Simulation summary

Calculations on Ir3Cu (Cmmm) with BEEF-vdW yield a volume of 14 Å³ per atom. With PBEsol, we obtain for ordered In0.75Ga0.25P0.5Sb0.5 (C2) (+3% biaxial strain in the (100) plane) a lowest optical phonon at the zone centre (negative if imaginary) of 50.93 cm⁻¹. Calculations on ordered GaP0.4As0.2Sb0.4 (I-4m2) with PBEsol (remark: doubtful: the gap is so narrow that the bands may be inverted) yield a hole mass (harmonic mean over directions) of 0.071 m_e. With rVV10, we obtain for 1T-TaS2 a lowest optical phonon at the zone centre (negative if imaginary) of 204.9 cm⁻¹. With GFN1-xTB (tight binding), we obtain for Al4NAs3 (Amm2) (+1% biaxial strain in the (001) plane) (remark: doubtful: it relaxed to a cell whose proportions differ from the given one's by over 8%) a volume of 18 Å³ per atom. With HISS, we obtain for TiZr2N3 (Immm) a calculated band gap of 0.0 eV. Calculations on BiFrN2 (Fd-3m) with PBEsol yield an elastic constant C11 of 39.90 GPa, an elastic constant C12 of 40.04 GPa and an elastic constant C44 of 21.02 GPa. Calculations on RhCu5 (Cmmm) (+5.4% shear strain between [100] and [001]) with PBEsol (remark: without LO-TO splitting) yield a highest zone-center phonon of 277 cm⁻¹. Calculations on ordered Sn0.125Si0.875 (P-4m2) (+1.2% biaxial strain in the (001) plane) with r2SCAN yield an energy relative to the unstrained cell of 3.113 meV/atom and a mean in-plane stress, positive in tension of 1.887 GPa. Calculations on BiLi2Rb (Pmmn) with PBEsol (remark: doubtful: the gap is so narrow that the bands may be inverted) yield a hole mass (harmonic mean over directions) of 0.148 m_e. Calculations on AgRhCa2N (P4/mmm) with r2SCAN yield a density of states within about 0.2 eV of the Fermi level of 0.404 states/eV per atom, a Drude plasma energy (mean over directions) of 4.648 eV, a Drude plasma energy (in the basal plane) of 2.674 eV, a Drude plasma energy (along c) of 7.107 eV, a resistivity times mean free path, ρλ (mean over directions) of 15.19 10⁻¹⁶ Ω m² and a resistivity times mean free path, ρλ (in the basal plane) of 40.58 10⁻¹⁶ Ω m². Calculations on AuAs (Imma) (on the lattice of AuP) with PBEsol yield a mean distance from the As site to its 4 nearest neighbours of 2.328 Å. Calculations on ordered ScP0.25Sb0.75 (Cmmm) with PBEsol yield a bulk modulus of 79 GPa. Calculations on CdMg2O3 (C2/c) with PBEsol yield a formation energy of -2.1 eV per atom. With GLLB-SC, we obtain for Cd4As3P5 (P2) a calculated band gap of 0.9 eV. With BLYP, we obtain for CoPt4 (I4/m) a magnetic moment of 0.6 μB per atom. With r2SCAN, we obtain for Al4Pt2Co (R-3m) (+2.4% biaxial strain in the (0001) plane) a density of states within about 0.2 eV of the Fermi level of 0.165 states/eV per atom, an energy relative to the unstrained cell of 17.08 meV/atom and a mean in-plane stress, positive in tension of 7.632 GPa. Calculations on Ga3NiPt2Y3 (P-62m) with PET-OMat-S (machine-learned potential) yield a bulk modulus of 98 GPa. With r2SCAN, we obtain for MoTaNb2 (Fm-3m) a density of states within about 0.2 eV of the Fermi level of 1.063 states/eV per atom, a mean Fermi velocity of 6.051 10⁵ m/s, a Drude plasma energy (mean over directions) of 8.501 eV and a resistivity times mean free path, ρλ (mean over directions) of 4.975 10⁻¹⁶ Ω m². With r2SCAN, we obtain for La2GaSi3 (Pmm2) (on the lattice of Sr2GaSi3) a calculated band gap of 0.0 eV. With SCAN+rVV10, we obtain for TiTeS (Cm) (remark: doubtful: the cell and its end members may not have kept one structure) an energy of mixing from TiTe2 and TiS2 in the R3m structure of -16.72 meV/atom. With r2SCAN, we obtain for RhRbNa2Cl6 (R3) a formation energy of -1.6 eV per atom. Calculations on SrCaSb (I4/mmm) with r2SCAN yield an elastic constant C44 of 23.06 GPa, a Poisson's ratio (Hill average) of 0.190, a longitudinal speed of sound in a polycrystal of 3.981 km/s, a transverse speed of sound in a polycrystal of 2.463 km/s and an elastic Debye temperature of 247.8 K. Calculations on ordered Mg0.5Cd0.5PtIn (P-4m2) (+1% biaxial strain in the (001) plane) with HSE06 yield a density of states within about 0.2 eV of the Fermi level of 0.393 states/eV per atom and a mean in-plane stress, positive in tension of 0.942 GPa.